First-principles data

DFT (PBEsol) predicts that CoFe5Hf6(001) (Immm) (13.2-Å-thick slab) has a mean NN distance of 2.618 Å, a film thickness measured between the outermost atomic centers of 11.04 Å and a smallest interatomic separation of 2.510 Å.
r2SCAN meta-GGA gives the (010) surface of Fe2Nb2O7 (C2/m) (8.1 Å film) a mean NN distance of 1.885 Å, a film thickness measured between the outermost atomic centers of 7.043 Å and a smallest interatomic separation of 1.815 Å.